Simulation summary

r2SCAN gives P at the Σ7 (321)[-111] symmetric tilt grain boundary in fcc Ir (substituting for Ir 0.5 Å from the boundary plane, one solute atom per 0.83 nm²) (remark: this method missed its lab check) a segregation energy relative to a substitutional site in bulk Ir (negative = favorable segregation) of -1.94 eV.